Simulation summary

When Ca$_{2}$Bi$_{2}$O$_{7}$ in Imma, #74 is calculated with DFT (r2SCAN), the shear modulus is 69 GPa and the Young's modulus is 174 GPa.